Simulation summary

BN (P63/mmc, no. 194), (10-10) cleavage, hexagonal layered crystal, split across a 1.44 Å gap between atomic planes, exposing boron and nitrogen on each side
functional: rev-vdW-DF2 on rescaled r2SCAN+rVV10 geometries
remark: not checked against measurements; the clean faces are a reconstruction, which may need heat to form; may depend on the slab's thickness; the slab may have begun to change phase, so it may depend on the thickness
Griffith work of fracture after relaxation in a 1×1 in-plane cell (both fracture surfaces together): 3.94 J/m^2

Fe (Im-3m, no. 229), cleavage fracture on a (100) plane decorated with Al_Fe substitutional defects, 3.22 Al atoms/nm² (1 per 4 primitive surface cells), charge-neutral supercell, cleaved between atomic layers 1.39 Å apart
functional: r2SCAN on rescaled PBEsol geometries
remark: not checked against measurements
relaxed work of separation W_sep (both surfaces combined): 4.57 J/m^2

InP (F-43m, no. 216), (100) cleavage, cleaved with a step, in-plane cell dimensions 5.91 × 5.91 Å
functional: r2SCAN+rVV10 on r2SCAN geometries
remark: not checked against measurements; the clean faces are a reconstruction, which may need heat to form; may depend on the slab's thickness
relaxed work of separation W_sep for the lowest-energy structure found with r2SCAN (both surfaces combined): 2.16 J/m^2

Ru (P63/mmc, no. 194), cleavage fracture on a (0001) plane decorated with Rh_Ru substitutional defects, 3.95 Rh atoms/nm² (1 per 4 primitive surface cells), charge-neutral supercell, cleaved between atomic layers 2.13 Å apart
functional: PBEsol on rescaled r2SCAN geometries
remark: not checked against measurements
relaxed work of separation W_sep (both surfaces combined): 5.90 J/m^2